Simulation summary

With rev-vdW-DF2, we obtain for an ordered monolayer of the phosphonic acid C10H6F17O3P (R-PO(OH)2 → RPO3H* + ½ H2, R = 1H,1H,2H,2H-perfluorodecyl) on pristine Ir(111) (molecules packed at 3.14 per nm², 2 to a cell) (remark: not checked against measurements; a thicker slab probably binds a little more strongly) an energy change per molecule on reaction of the gas with the uncoated surface (negative if energy is released) of -1.87 eV and an area-normalised energy of reaction between the uncoated substrate and the vapour (negative when exothermic) of -5.9 eV/nm².
With BEEF-vdW on rev-vdW-DF2 geometries, we obtain for an ordered monolayer of the alcohol C8H18O (R-OH → RO* + H*, R = octyl, H* on a surface anion) on unpassivated (110) face of rutile-structured SnO2 (molecules packed at 2.33 per nm², 1 to a cell) (remark: not checked against measurements; sensitive to the slab's thickness) an energy change per molecule on reaction of the gas with the uncoated surface (negative if energy is released) of -1.94 eV.
With BEEF-vdW on rev-vdW-DF2 geometries, we obtain for an ordered monolayer of the silanetriol C11H27NO3Si (O-H* + R-Si(OH)3 → O-Si(OH)2R* + H2O, R = 11-aminoundecyl) on hydroxylated α-Al2O3(0001), with 15.3 bridging OH per nm² (3.41 molecules per nm², 2 per cell) (remark: not checked against measurements; the silanes aren't cross-linked) an energy change per molecule on reaction of the gas with the uncoated surface (negative if energy is released) of -0.74 eV.
Calculations on an ordered monolayer of the sulfonic acid C8H18O3S (R-SO3H → RSO3* + ½ H2, R = octyl) on bare (110) surface of RuAl (molecules packed at 3.99 per nm², 1 to a cell) with optB88-vdW on rev-vdW-DF2 geometries (remark: not checked against measurements; r2SCAN+rVV10's magnetism here may be an artefact) yield an energy change per molecule on reaction of the gas with the uncoated surface (negative if energy is released) of -2.59 eV.
With optB88-vdW on rev-vdW-DF2 geometries, we obtain for an ordered monolayer of the phosphonic acid C8H19O3P (R-PO(OH)2 → RPO3H* + ½ H2, R = octyl) on pristine Nb(110) (molecules packed at 5.21 per nm², 2 to a cell) (remark: not checked against measurements) an energy change per molecule on reaction of the gas with the uncoated surface (negative if energy is released) of -3.94 eV.
Calculations on an ordered monolayer of the carboxylic acid C13H23F3O2 (R-COOH → RCOO* + ½ H2, R = 12,12,12-trifluorododecyl) on bare Ni(111) (4.81 molecules per nm², 1 per cell) with optB88-vdW on rev-vdW-DF2 geometries (remark: not checked against measurements) yield an energy change per molecule on reaction of the gas with the uncoated surface (negative if energy is released) of -2.33 eV.
With optB88-vdW on rev-vdW-DF2 geometries, we obtain for an ordered monolayer of the carboxylic acid C11H5F17O2 (R-COOH → RCOO* + H*, R = 1H,1H,2H,2H-perfluorodecyl, H* on a surface anion) on bare tetragonal SrTiO3(001), SrO-ended (molecules packed at 1.65 per nm², 1 to a cell) (remark: not checked against measurements) an energy change per molecule on reaction of the gas with the uncoated surface (negative if energy is released) of -3.78 eV.
Calculations on an ordered monolayer of the thiol C6H6S (R-SH → RS* + ½ H2, R = phenyl) on pristine Pd(111) (molecules packed at 5.09 per nm², 2 to a cell) with r2SCAN+rVV10 on rev-vdW-DF2 geometries (remark: not checked against measurements; r2SCAN+rVV10's magnetism here may be an artefact) yield an energy change per molecule on reaction of the gas with the uncoated surface (negative if energy is released) of -1.88 eV and a work function of the bare surface of 5.35 eV.
With optB88-vdW on rev-vdW-DF2 geometries, we obtain for an ordered monolayer of the carboxylic acid C11H5F17O2 (R-COOH → RCOO* + H*, R = 1H,1H,2H,2H-perfluorodecyl, H* on a surface anion) on pristine (001) facet of monoclinic-phase ZrO2 (molecules packed at 1.86 per nm², 1 to a cell) (remark: not checked against measurements; the surface may rebuild to a lower form; includes a rearrangement of the surface) an energy change per molecule on reaction of the gas with the uncoated surface (negative if energy is released) of -3.74 eV.
Calculations on an ordered monolayer of the thiol C4H10S (R-SH → RS* + H*, R = butyl, H* on a surface anion) on bare (110) surface of RuO2 (molecules packed at 2.55 per nm², 1 to a cell) with optB88-vdW on rev-vdW-DF2 geometries (remark: not checked against measurements; r2SCAN+rVV10's magnetism here may be an artefact; without spin, though the layer may be magnetic) yield an energy change per molecule on reaction of the gas with the uncoated surface (negative if energy is released) of -2.78 eV.
With rev-vdW-DF2, we obtain for an ordered monolayer of the sulfonic acid C18H38O3S (R-SO3H → RSO3* + ½ H2, R = octadecyl) on pristine Ta(110) (molecules packed at 5.21 per nm², 2 to a cell) (remark: not checked against measurements) an energy change per molecule on reaction of the gas with the uncoated surface (negative if energy is released) of -3.86 eV, an area-normalised energy of reaction between the uncoated substrate and the vapour (negative when exothermic) of -20.1 eV/nm² and a work function of the bare surface of 5.01 eV.
With optB88-vdW on rev-vdW-DF2 geometries, we obtain for an ordered monolayer of the phosphonic acid C12H27O3P (R-PO(OH)2 → RPO3H* + H*, R = dodecyl, H* on a surface anion) on bare (100) surface of MgO (molecules packed at 3.79 per nm², 1 to a cell) (remark: not checked against measurements) an energy change per molecule on reaction of the gas with the uncoated surface (negative if energy is released) of -3.69 eV.
Calculations on an ordered monolayer of the sulfonic acid C8H18O3S (R-SO3H → RSO3* + H*, R = octyl, H* on a surface anion) on bare rutile TiO2(110) (5.23 molecules per nm², 2 per cell) with optB88-vdW on rev-vdW-DF2 geometries (remark: not checked against measurements; sensitive to the slab's thickness; not every molecule is bonded to the surface; protons moved, so the layer isn't quite the equation's product) yield an energy change per molecule on reaction of the gas with the uncoated surface (negative if energy is released) of -2.50 eV.
Calculations on an ordered monolayer of the carboxylic acid C12H25NO2 (R-COOH → RCOO* + ½ H2, R = 11-aminoundecyl) on pristine Co(0001) (molecules packed at 5.44 per nm², 2 to a cell) with optB88-vdW on rev-vdW-DF2 geometries (remark: not checked against measurements) yield an energy change per molecule on reaction of the gas with the uncoated surface (negative if energy is released) of -2.50 eV.
With rev-vdW-DF2, we obtain for an ordered monolayer of the carboxylic acid C13H10O2 (R-COOH → RCOO* + ½ H2, R = biphenyl-4-yl) on bare Pt(111) (4.28 molecules per nm², 2 per cell) (remark: not checked against measurements) an energy change per molecule on reaction of the gas with the uncoated surface (negative if energy is released) of -0.89 eV, an area-normalised energy of reaction between the uncoated substrate and the vapour (negative when exothermic) of -3.8 eV/nm² and a work function of the bare surface of 5.98 eV.
Calculations on an ordered monolayer of the alkene C14H28 (Si-H* + R-CH=CH2 → Si-CH2CH2R*, R = dodecyl) on H-terminated Si(110) (one H per surface Si atom) (molecules packed at 4.79 per nm², 2 to a cell) with rev-vdW-DF2 (remark: not checked against measurements) yield an energy change per molecule on reaction of the gas with the uncoated surface (negative if energy is released) of -2.27 eV and an area-normalised energy of reaction between the uncoated substrate and the vapour (negative when exothermic) of -10.9 eV/nm².
With BEEF-vdW on rev-vdW-DF2 geometries, we obtain for an ordered monolayer of the thiol C11H25NS (R-SH → RS* + H*, R = 11-aminoundecyl, H* on a surface anion) on bare wurtzite ZnO(10-10) (molecules packed at 3.98 per nm², 2 to a cell) (remark: not checked against measurements) an energy change per molecule on reaction of the gas with the uncoated surface (negative if energy is released) of -2.33 eV.
With optB88-vdW on rev-vdW-DF2 geometries, we obtain for an ordered monolayer of the carboxylic acid C13H26O2 (R-COOH → RCOO* + ½ H2, R = dodecyl) on bare (100) surface of ZrN (molecules packed at 4.77 per nm², 1 to a cell) (remark: not checked against measurements) an energy change per molecule on reaction of the gas with the uncoated surface (negative if energy is released) of -4.43 eV.
With rev-vdW-DF2, we obtain for an ordered monolayer of the alkyne C14H26 (R-C≡CH → RCC* + ½ H2, R = dodecyl) on pristine Ag(111) (molecules packed at 5.56 per nm², 2 to a cell) (remark: not checked against measurements) an energy change per molecule on reaction of the gas with the uncoated surface (negative if energy is released) of -1.00 eV, an area-normalised energy of reaction between the uncoated substrate and the vapour (negative when exothermic) of -5.6 eV/nm² and a work function of the bare surface of 4.77 eV.
With optB88-vdW on rev-vdW-DF2 geometries, we obtain for an ordered monolayer of the thiol C8H18S (R-SH → RS* + ½ H2, R = octyl) on pristine Al(111) (molecules packed at 4.84 per nm², 1 to a cell) (remark: not checked against measurements; a thicker slab binds a little more weakly) an energy change per molecule on reaction of the gas with the uncoated surface (negative if energy is released) of -2.05 eV.
With optB88-vdW on rev-vdW-DF2 geometries, we obtain for an ordered monolayer of the carboxylic acid C5H10O2 (R-COOH → RCOO* + ½ H2, R = butyl) on bare WC(0001), ending in W (4.55 molecules per nm², 1 per cell) (remark: not checked against measurements; a carboxylate has bent over, and binds through its carbon too) an energy change per molecule on reaction of the gas with the uncoated surface (negative if energy is released) of -2.43 eV.
With optB88-vdW on rev-vdW-DF2 geometries, we obtain for an ordered monolayer of the thiol C11H24OS (R-SH → RS* + ½ H2, R = 11-hydroxyundecyl) on bare Rh(111) (4.02 molecules per nm², 1 per cell) (remark: not checked against measurements) an energy change per molecule on reaction of the gas with the uncoated surface (negative if energy is released) of -3.30 eV.
With BEEF-vdW on rev-vdW-DF2 geometries, we obtain for an ordered monolayer of the phosphonic acid C10H6F17O3P (R-PO(OH)2 → RPO3H* + H*, R = 1H,1H,2H,2H-perfluorodecyl, H* on a surface anion) on bare (10-10) surface of AlN (molecules packed at 3.24 per nm², 1 to a cell) (remark: not checked against measurements; protons moved, so the layer isn't quite the equation's product) an energy change per molecule on reaction of the gas with the uncoated surface (negative if energy is released) of -7.23 eV.
With rev-vdW-DF2, we obtain for an ordered monolayer of the aminosilane C11H19NSi (O-H* + R-SiMe2(NMe2) → O-SiMe2R* + HNMe2, R = benzyl) on 4H-SiC(0001), with one OH on each top Si atom (2.04 molecules per nm², 1 per cell) (remark: not checked against measurements; on the hexagonally stacked one of this polytype's two terraces) an energy change per molecule on reaction of the gas with the uncoated surface (negative if energy is released) of -0.57 eV and an area-normalised energy of reaction between the uncoated substrate and the vapour (negative when exothermic) of -1.2 eV/nm².
Calculations on an ordered monolayer of the phosphonic acid C6H6F9O3P (R-PO(OH)2 → RPO3H* + H*, R = 1H,1H,2H,2H-perfluorohexyl, H* on a surface anion) on pristine (001) facet of monoclinic-phase HfO2 (molecules packed at 3.79 per nm², 1 to a cell) with optB88-vdW on rev-vdW-DF2 geometries (remark: not checked against measurements; the surface may rebuild to a lower form) yield an energy change per molecule on reaction of the gas with the uncoated surface (negative if energy is released) of -4.31 eV.
With BEEF-vdW on rev-vdW-DF2 geometries, we obtain for an ordered monolayer of the thiol C4H10S (R-SH → RS* + H*, R = butyl, H* on a surface anion) on bare β-Ga2O3(010) (molecules packed at 4.37 per nm², 3 to a cell) (remark: not checked against measurements; the uncoated surface has a lower, rebuilt form) an energy change per molecule on reaction of the gas with the uncoated surface (negative if energy is released) of -1.79 eV.
Calculations on an ordered monolayer of the sulfonic acid C6H6O3S (R-SO3H → RSO3* + ½ H2, R = phenyl) on bare Au(111) (3.92 molecules per nm², 2 per cell) with BEEF-vdW on rev-vdW-DF2 geometries (remark: not checked against measurements; without the herringbone reconstruction) yield an energy change per molecule on reaction of the gas with the uncoated surface (negative if energy is released) of -0.03 eV and a work function of the bare surface of 5.39 eV.
Calculations on an ordered monolayer of the amine C6H7N (R-NH2 → RNH2*, R = phenyl) on bare β-Mo2N(001) (3.69 molecules per nm², 2 per cell) with r2SCAN+rVV10 on rev-vdW-DF2 geometries (remark: not checked against measurements; r2SCAN+rVV10's magnetism here may be an artefact; the uncoated surface has a lower, rebuilt form; a ring has leant over, and binds through its carbons) yield an energy change per molecule on reaction of the gas with the uncoated surface (negative if energy is released) of -1.84 eV.
With BEEF-vdW on rev-vdW-DF2 geometries, we obtain for an ordered monolayer of the amine C10H6F17N (R-NH2 → RNH2*, R = 1H,1H,2H,2H-perfluorodecyl) on bare CoSi2(111), ending in a Si-Co-Si trilayer (molecules packed at 2.34 per nm², 2 to a cell) (remark: not checked against measurements) an energy change per molecule on reaction of the gas with the uncoated surface (negative if energy is released) of -1.54 eV and a work function of the bare surface of 5.37 eV.
Calculations on an ordered monolayer of the sulfonic acid C10H5F17O3S (R-SO3H → RSO3* + ½ H2, R = 1H,1H,2H,2H-perfluorodecyl) on pristine Ru(0001) (molecules packed at 2.27 per nm², 1 to a cell) with r2SCAN+rVV10 on rev-vdW-DF2 geometries (remark: not checked against measurements) yield an energy change per molecule on reaction of the gas with the uncoated surface (negative if energy is released) of -2.66 eV and a work function of the bare surface of 5.16 eV.
Calculations on an ordered monolayer of the carboxylic acid C13H26O2 (R-COOH → RCOO* + ½ H2, R = dodecyl) on clean θ-TaN(0001) (Ta-terminated) (molecules packed at 4.48 per nm², 1 to a cell) with r2SCAN+rVV10 on rev-vdW-DF2 geometries (remark: not checked against measurements; the uncoated surface has a lower, rebuilt form; a carboxylate has bent over, and binds through its carbon too) yield an energy change per molecule on reaction of the gas with the uncoated surface (negative if energy is released) of -4.31 eV.
Calculations on an ordered monolayer of the carboxylic acid C7H6O2 (R-COOH → RCOO* + ½ H2, R = phenyl) on bare (100) surface of TiC (molecules packed at 3.06 per nm², 2 to a cell) with BEEF-vdW on rev-vdW-DF2 geometries (remark: not checked against measurements) yield an energy change per molecule on reaction of the gas with the uncoated surface (negative if energy is released) of -0.94 eV and a work function of the bare surface of 4.65 eV.